Simulation summary

| formula | symmetry | method | volume [Å³/atom] |
|---|---|---|---|
| monoclinic MgNiO2 | #10 | r2SCAN+U | 9 |